DFT results

crystal & system & method & remark & result \\
\hline
Ti(OiPr)4 adsorbed on hydroxylated anatase TiO2(001), with 4.7 terminal OH per nm² & intact molecule, surface coverage 0.39 nm^-2 & HSE06-D3//r²SCAN+rVV10 & not checked against measurements; the real surface's reconstruction is left out & adsorption energy E$_{ads}$ (negative = exothermic) -1.88 eV \\
SiH$_{2}$I$_{2}$ adsorbate on NbSi$_{2}$(10-12), Si-terminated & - & rev-vdW-DF2 & this method missed its lab check; an adsorbate has partly split; some starts fell apart, so it may be short-lived & E$_{ads}$ (negative if bound) -1.57 eV; ΔE$_{f}$ (vs. HI(g), SiH$_{4}$(g), H$_{2}$(g)) -2.90 eV \\
EtOH adsorbed on α-cristobalite SiO2(101) with 2.4 OSiMe3 and 2.4 OH per nm² & coverage 0.61 per nm², intact & RPBE-D3//r²SCAN+rVV10 & not checked against measurements; one of several forms of this termination & adsorption energy E$_{ads}$ (negative = exothermic) -0.67 eV \\
HI adsorbed on N/Ti-terminated TiN(100) & - & RPBE//rev-vdW-DF2 & the same calculation in rev-vdW-DF2 missed its lab check & E$_{ads}$ (negative if bound) 0.07 eV \\
H2S adsorbed on Si(100)-(2×1), with one OH and one H on each dimer, and every OH on the same side of the row & coverage 0.85 per nm², intact & RPA@PBEsol//r²SCAN+rVV10 & not checked against measurements & adsorption energy E$_{ads}$ (negative = exothermic) -0.29 eV \\
H$_{2}$/Al$_{3}$Sc(111) adsorption system (Al/Sc-terminated, 13.8 Al/nm² preadsorbed) & supercell area of 1.16 nm² & rev-vdW-DF2 & this method missed its lab check on clean surfaces & E$_{ads}$ (negative if bound) -0.05 eV \\
c-CH(CH$_{2}$CH$_{3}$)CH$_{2}$CH$_{2}$CH$_{2}$CH$_{2}$CH$_{2}$/Mo(111) & - & rev-vdW-DF2 & this method missed its lab check & E$_{ads}$ (negative if bound) -0.75 eV; energy of formation from CH$_{4}$(g) and H$_{2}$(g) 4.25 eV \\
SiMe3(NMe2) adsorbed on hydroxylated α-Al2O3(0001), with 15.3 bridging OH per nm² & intact molecule, surface coverage 0.73 nm^-2 & RPBE-D3//r²SCAN+rVV10 & not checked against measurements & adsorption energy E$_{ads}$ (negative = exothermic) -0.88 eV \\
MoO$_{2}$Br$_{2}$ on Si-terminated tetragonal MoSi$_{2}$(112) & - & RPBE//rev-vdW-DF2 & the same calculation in rev-vdW-DF2 missed its lab check; some starts fell apart, so it may be short-lived & E$_{ads}$ (negative if bound) -1.43 eV; formation energy (reference phases: Mo(s), HBr(g), H$_{2}$O(g), H$_{2}$(g)) -2.31 eV \\
OH adsorbed on the clean InP(110) surface & intact molecule, surface coverage 0.68 nm^-2 & ωB97M-V//r²SCAN+rVV10 & the same calculation in r2SCAN+rVV10 missed its lab check & adsorption energy E$_{ads}$ (negative = exothermic) -2.02 eV \\
HBr adsorbed on OH-terminated amorphous HfO$_{2}$ (6.7 OH nm⁻²) & intact molecule, surface coverage 0.84 nm^-2 & RPA@PBEsol//r²SCAN+rVV10 & not checked against measurements; one small patch, and a learned potential made the glass; at best metastable, as a reacted form is lower in r2SCAN+rVV10 & adsorption energy E$_{ads}$ (negative = exothermic) -0.33 eV \\
CH$_{4}$* on TiSi$_{2}$(131) (C54 phase, Si/Ti termination, cell with a < b < c) & - & rev-vdW-DF2 & this method missed its lab check & E$_{ads}$ (negative if bound) -0.44 eV \\
HCl* on β-Ga$_{2}$O$_{3}$(010) fluorinated with 2.9 on-top and 8.7 bridging F per nm² & intact molecule, surface coverage 0.73 nm^-2 & HSE06-D3//r²SCAN+rVV10 & not checked against measurements; partly dissociated, with a bond stretched by over 18%; the surface is metastable, as it has a lower form & adsorption energy E$_{ads}$ (negative = exothermic) -0.96 eV \\
CH$_{2}$F$_{2}$ on a (2×2)-O overlayer at hcp hollows on Ru(0001), θ_O = 1/4 ML & intact molecule, surface coverage 0.99 nm^-2 & r²SCAN+rVV10 & not checked against measurements & adsorption energy E$_{ads}$ (negative = exothermic) -0.52 eV \\
benzotriazole adsorbed on bare NiAl(110) & intact molecule, surface coverage 1.08 nm^-2 & vdW-DF2 & the same calculation in r2SCAN+rVV10 missed its lab check & adsorption energy E$_{ads}$ (negative = exothermic) -0.58 eV \\
cyclo[CH(SiCl$_{3}$)CHCHCHCH](ads) on TiSi(210) (Si-terminated, axis convention b < c < a) & - & RPBE//rev-vdW-DF2 & the same calculation in rev-vdW-DF2 missed its lab check & E$_{ads}$ (negative if bound) 0.33 eV; formation energy relative to HCl(g), SiH$_{4}$(g), CH$_{4}$(g) and H$_{2}$(g) 4.84 eV \\
adsorbed SiH$_{3}$OC(CH$_{3}$)(CHC(CH$_{3}$)(O)) on CoSi$_{2}$(110) with Co/Si termination & - & rev-vdW-DF2 & this method missed its lab check; a lower, chelated state may have been missed; some starts fell apart, so it may be short-lived & E$_{ads}$ (negative if bound) -1.84 eV; formation energy relative to CH$_{4}$(g), H$_{2}$O(g), SiH$_{4}$(g) and H$_{2}$(g) 3.30 eV \\
Cl2 adsorbed on a free monolayer of h-BN & coverage 0.74 per nm², intact & RPBE-D3//r²SCAN+rVV10 & not checked against measurements & adsorption energy E$_{ads}$ (negative = exothermic) -0.22 eV \\
1,2,4-triazole adsorbed on diamond(100)-(2×1), with one H on each dimer atom & intact molecule, surface coverage 0.99 nm^-2 & HSE06-D3//r²SCAN+rVV10 & not checked against measurements & adsorption energy E$_{ads}$ (negative = exothermic) -0.33 eV \\
Si$_{2}$Cl$_{6}$ on AlN(0001) with 75% of top Al sites capped by NH$_{2}$ and 25% by NH$_{3}$ & intact molecule, surface coverage 1.00 nm^-2 & rev-vdW-DF2//r²SCAN+rVV10 & not checked against measurements; the slab has an unscreened polarization field; at best metastable, as a reacted form is lower in r2SCAN+rVV10 & adsorption energy E$_{ads}$ (negative = exothermic) -0.45 eV \\
N(CH$_{3}$)$_{3}$ on AlF/Rh(111) at a precoverage of 11.9 AlF/nm² & supercell area of 1.01 nm² & rev-vdW-DF2 & this method missed its lab check on clean surfaces; the search may have missed a lower arrangement of the layer & E$_{ads}$ (negative if bound) -0.38 eV \\
tBuNH2 adsorbed on β-Si3N4(0001) with 6.0 NH2 and 6.0 NH per nm² & intact molecule, surface coverage 0.67 nm^-2 & ωB97M-V//r²SCAN+rVV10 & not checked against measurements & adsorption energy E$_{ads}$ (negative = exothermic) -0.51 eV \\
TiCl4 adsorbed on bare GaAs(110) & coverage 0.74 per nm², intact & RPA@PBEsol//r²SCAN+rVV10 & not checked against measurements & adsorption energy E$_{ads}$ (negative = exothermic) -1.00 eV \\
EtCpH adsorbed on Al-terminated RuAl(100) & EtCpH: 1-ethylcyclopentadiene & rev-vdW-DF2 & this method missed its lab check & E$_{ads}$ (negative if bound) -1.49 eV; energy of formation from CH$_{4}$(g) and H$_{2}$(g) 5.62 eV \\
tBuCOOH adsorbed on bare monoclinic WO3(001) & intact molecule, surface coverage 0.92 nm^-2 & rev-vdW-DF2//r²SCAN+rVV10 & - & adsorption energy E$_{ads}$ (negative = exothermic) -1.29 eV \\
H$_{2}$ adsorbed on the Co/Si termination of CoSi(100) & - & rev-vdW-DF2 & this method missed its lab check & E$_{ads}$ (negative if bound) -0.66 eV \\
SiCl$_{4}$ on the unhydroxylated clean wz-ZnO(10-10) surface & intact molecule, surface coverage 0.75 nm^-2 & RPA@PBEsol//r²SCAN+rVV10 & not checked against measurements; at best metastable, as a reacted form is lower in r2SCAN+rVV10 & adsorption energy E$_{ads}$ (negative = exothermic) -0.46 eV \\
AlMe2(OiPr) adsorbed on bare bixbyite Y2O3(111) & intact molecule, surface coverage 0.52 nm^-2 & RPBE-D3//r²SCAN+rVV10 & not checked against measurements; counts from the monomer, though the vapour can be largely dimers & adsorption energy E$_{ads}$ (negative = exothermic) -3.27 eV \\
SiH3(NMe2) adsorbed on bare monoclinic ZrO2(-111) & intact molecule, surface coverage 0.75 nm^-2 & RPA+rSE@PBEsol//r²SCAN+rVV10 & not checked against measurements & adsorption energy E$_{ads}$ (negative = exothermic) -1.70 eV \\
C2H2 adsorbed on Ni(111) & - & optB88-vdW//rev-vdW-DF2 & the same calculation in rev-vdW-DF2 missed its lab check & E$_{ads}$ (negative if bound) -2.65 eV; energy of formation from CH$_{4}$(g) and H$_{2}$(g) 1.78 eV \\
methanol on the bare In$_{0.5}$Ga$_{0.5}$As(110) surface & intact molecule, surface coverage 0.69 nm^-2 & HSE06-D3//r²SCAN+rVV10 & the same calculation in r2SCAN+rVV10 missed its lab check; the alloy is an ordered stand-in & adsorption energy E$_{ads}$ (negative = exothermic) -1.00 eV \\
atomic Cl adsorbed on hydroxylated tetragonal SrTiO3(001), SrO-ended, with 3.3 OH that bridge two Sr and 3.3 lattice OH per nm² & coverage of 0.83 nm⁻² & ωB97M-V//r²SCAN+rVV10 & not checked against measurements; the real surface's reconstruction is left out; the surface is metastable, as it has a lower form; a bond of the surface opens & adsorption energy E$_{ads}$ (negative = exothermic) -1.41 eV; binding energy relative to ½ Cl$_{2}$ (negative = more stable than ½ Cl$_{2}$) -0.16 eV \\